Calculated properties

At the HSE06 level, MgScZn in P4/nmm shows a formation energy of -0.17 eV per atom.
According to AM05, AlAsCaNi<sub>2</sub> in I-4m2 (remark: doubtful: it includes the strain energy of another functional's geometry) has a formation energy of -0.38 eV per atom.
According to r²SCAN, Cu<sub>3</sub>F<sub>7</sub>Fe in Cmmm has a formation energy of -1.82 eV per atom.
At the r²SCAN level, TaWIr6 in P-6m2 shows a formation energy of -0.56 eV per atom.
At the mBEEF level, SiS2 in Pa-3 (remark: doubtful: it includes the strain energy of another functional's geometry) shows a formation energy of -0.07 eV per atom. As measured, SiS2 (Ibam) has a formation enthalpy of -250.6 kJ/mol (298 K).
At the RPA@r²SCAN level, Mg2AgO6I in R3 shows a formation energy of -1.40 eV per atom.
At the mBEEF level, AlNi<sub>2</sub>Ta in P4/mmm shows a formation energy of -0.50 eV per atom.
At the PBEsol level, BeHg<sub>6</sub>Te<sub>7</sub> in R3 shows a formation energy of -0.18 eV per atom.
According to rVV10, BiAsTe3 in R3m has a formation energy of -0.09 eV per atom.
At the MACE-MPA-0+D3(BJ) (machine-learned potential) level, S<sub>2</sub>Sb<sub>6</sub>Te<sub>7</sub> in C2/m shows a formation energy of -0.17 eV per atom.
According to r²SCAN, Hf<sub>2</sub>Ir<sub>3</sub>Ni<sub>4</sub> in C2/m (remark: doubtful: it includes the strain energy of another functional's geometry) has a formation energy of -0.38 eV per atom.
According to HSE06, Nb5Mo in Cmmm (remark: doubtful: it includes the strain energy of another functional's geometry) has a formation energy of -0.04 eV per atom.